Q: What does GGA-PBEsol give for Hf₂GeSiO₈ in Cmmm?
A: The density is 7.718 g/cm³, the mean distance to the nearest neighbour is 1.871 Å, the lattice constant a is 6.414 Å, the lattice constant b is 6.555 Å, the lattice constant c is 5.994 Å and the mean distance from the Hf site to its 6 nearest neighbours is 2.053 Å.

Task: estimate the GGA-PBEsol result for fcc Sn.
Answer: density 7.434 g/cm³, mean distance to the nearest neighbour 3.347 Å, lattice constant a 4.734 Å and mean distance from the Sn site to its 12 nearest neighbours 3.347 Å
When Sn (white tin (β, body-centred tetragonal), I41/amd) is measured, the density is 7.3 g/cm³.

Task: estimate the GGA-PBE result for W₂N in P3̄1m.
Answer: density 16.93 g/cm³, mean distance to the nearest neighbour 2.083 Å, lattice constant a 5.181 Å, lattice constant c 4.831 Å and mean distance from the W site to its 3 nearest neighbours 2.108 Å
In experiments on W2N (cubic, Fm-3m), the density is 17.8 g/cm³ (298 K).

Q: What does GGA-PBE give for AlSn in P63/mmc?
A: The density is 4.997 g/cm³, the mean distance to the nearest neighbour is 2.858 Å, the lattice constant a is 4.486 Å, the lattice constant c is 5.555 Å and the mean distance from the Al site to its 8 nearest neighbours is 2.899 Å.